Task: estimate the PBE+U result for Mg6CrNi3O12 [R32].
Answer: formation energy from the elements -2.06 eV per atom

Q: What does r²SCAN give for As2Ge2STe4 [#8]?
A: The formation energy from the elements is 0.01 eV per atom.

Task: estimate the SevenNet-l3i5 (machine-learned potential) result for Cr2P2Sb [#194] (remark: doubtful: it includes the strain energy of another functional's geometry).
Answer: formation energy from the elements 0.01 eV per atom

Q: What does AM05 give for chalcopyrite silver indium ditelluride (remark: doubtful: it includes the strain energy of another functional's geometry)?
A: The formation energy from the elements is -0.24 eV per atom.
Experiment gives AgInTe2 (I-42d) a formation enthalpy of -123 kJ/mol.

Q: What does DFT-LDA give for O2SnZn [#99]?
A: The formation energy from the elements is -1.45 eV per atom.

Q: What does PBE+D3 give for CGe2O2 [#119]?
A: The formation energy from the elements is -0.61 eV per atom.

Task: estimate the PBE+D3(BJ) result for Sc2SeTe2 [#160].
Answer: formation energy from the elements -1.33 eV per atom

Task: estimate the GGA-PBEsol result for Y2Ga3N5 [R-3m].
Answer: formation energy from the elements -0.74 eV per atom

Task: estimate the MS2 result for VS (vanadium(II) sulfide) [#187].
Answer: formation energy from the elements -0.88 eV per atom
As measured, VS (phase not stated) has a formation enthalpy of -45 kcal/mol, or -0.976 eV/atom (298 K).

Q: What does WC give for BaTiO3 [Amm2]?
A: The formation energy from the elements is -3.19 eV per atom.
When BaTiO3 (P4mm) is measured, the formation enthalpy is -1647 kJ/mol (298 K).

Task: estimate the GGA-PBE result for Ge6Si5Zr [#25] (remark: doubtful: it includes the strain energy of another functional's geometry).
Answer: formation energy from the elements 0.16 eV per atom

Task: estimate the GGA-PBE result for Co3NbRh3W [#115].
Answer: formation energy from the elements -0.24 eV per atom

Q: What does PBE+U give for LaO9V3 [#11]?
A: The formation energy from the elements is -2.70 eV per atom.

Q: What does DFT-LDA give for CdSeTeZn [#160]?
A: The formation energy from the elements is -0.49 eV per atom.

Task: estimate the PBE+D3(BJ) result for CdCu2O4Si [#164].
Answer: formation energy from the elements -0.89 eV per atom

Q: What does GGA-PBE give for LuTaO4 (lutetium orthotantalate) [#115] (remark: doubtful)?
A: The formation energy from the elements is -3.01 eV per atom.